Zr3N4 [Pnma] (non-spin-polarized) was studied in r2SCAN+rVV10, where its enthalpy of formation equals -1.8 eV per atom. The (001) surface of Cs2ZnZrSe4 [Fddd] was studied in r2SCAN+rVV10, where its ionization potential (IP) equals 4.8 eV. Within r²SCAN, Sm3Ir3Zn [Cmcm] is found to have an atomic volume of 21 Å³/atom. Within Boltzmann equation in r2SCAN, wolframite-type ScNbO4 [P2/c] is found to have a relative coherence contribution to the lattice thermal conductivity at 300 K (r2SCAN) of 6.04 %, a κph anisotropy ratio (max/min, 300 K, r2SCAN-BTE) of 1.83, a r2SCAN BTE phonon thermal conductivity κph in the direction of poorest heat conduction at 300 K of 5.71 W/(m K), a mean relative phonon linewidth at 300 K (r2SCAN) of 1.9 % and an average lattice thermal conductivity at 300 K from the Boltzmann transport equation with r2SCAN of 8.33 W/(m K). The (211) surface of brownmillerite-type Ca2Al2O5 was studied in r²SCAN, where its surface formation energy equals 1.6 J/m². Within Boltzmann equation in PET-MAD, on a structure that the potential relaxed and DFT didn't, Ag2MgGeS4 [I-4] (temperature: 300) is found to have a relative coherence contribution to the lattice thermal conductivity at 300 K (BTE, machine-learned potential) of 20.69 %, a four-phonon scattering fraction for heat-carrying phonons at 300 K (BTE, MLIP) of 27.9 %, a MFP below which phonons contribute 50% of κ_lat at 300 K (ML potential, BTE) of 10.2 nm, a phonon thermal conductivity along a at 300 K from the BTE with MLIP force constants of 0.75 W/(m K), a phononic thermal conductivity κph parallel to the crystallographic b axis at 300 K from the BTE with a machine learning potential (MLP) of 0.75 W/(m K) and a lattice thermal conductivity along the c axis at 300 K (BTE, MLIP) of 0.67 W/(m K). Hf4AlSi [I422] was studied in r2SCAN+rVV10, where its atomic volume equals 19 Å³/atom. Within r2SCAN+rVV10, Pb3SnTe4 [P4/mmm] is found to have a density of 7.69 g/cc, an energy relative to competing phases of 4 meV/atom and a cohesive energy Ec of 3.26 eV per atom. Within the Bethe-Salpeter equation for an X-ray absorption spectrum (on r2SCAN's bands), 2H-BaNiO3 [P63/mmc] is found to have a BSE absorption cross-section at the first O K-edge peak of 3.77 Mb. Within r²SCAN, the (101) surface of InO [I4/mmm] is found to have an ionization potential (IP) of 5.3 eV. Within r2SCAN+U, Fe2P2O7 [P2_1/c] is found to have a density of 3.89 g/cc and an energy relative to competing phases of -19 meV/atom. Within r2SCAN+U, LiV4OF11 [P1] is found to have a B0 of 49 GPa. Within r2SCAN+U, Cu11Nb6O26 [P-1] is found to have a density of 5.41 g/cc and an energy relative to competing phases of 83 meV/atom. Within HSE06 with spin-orbit coupling, Ga3AsTe2Se [Cm] is found to have a proportion of Rashba-type spin texture at the VB edge calculated with HSE06 of 64 %. SrSc2Te4 [Pnma] was studied in G₀W₀@r2SCAN (with r2SCAN's spin-orbit coupling added), where its minimum vertical band gap from one-shot GW with spin-orbit coupling equals 1.30 eV and its calculated energy difference between the lowest direct and fundamental quasiparticle gaps (G₀W₀ including spin–orbit coupling) equals 0.00 eV. spinel Ni2GeO4 was studied in Meep, on r2SCAN+U with the gap of HSE06, where its WGP ER (λ = 248 nm) equals 2.6 dB and its wire grid polarizer transmission (248 nm) equals 91 %. Pb7SeCl12 [R-3] was studied in r2SCAN+rVV10, where its atomic volume equals 34 Å³/atom. Within r²SCAN, Zr6P2O [C2/m] is found to have an enthalpy of formation of -1.4 eV per atom. LiSi2N3 [Cmc21] was studied in r²SCAN, where its static relative permittivity equals 8. Within HSE, AgZn2GaSe4 [I-42m] is found to have a calculated band gap Eg of 1.8 eV. Within r²SCAN, NiZr2N2 [I4/mmm] is found to have a B0 of 240 GPa. Cs2PbO2 [P-1] was studied in HSE06 with spin-orbit coupling, where its conduction-band density of states mass md* on the n-type side equals 0.89 m_0 and its calculated offset of the lowest direct gap above the band gap equals 0.00 eV. K3Lu(PO4)2 [P-3] was studied in r2SCAN0, of the electrons alone, at long wavelengths, where its birefringence Δn equals 0.026 and its refractive index equals 1.573. MgZrI6 [P-31c] was studied in r2SCAN+rVV10, where its G equals 9 GPa and its modulus of elasticity in tension equals 23 GPa.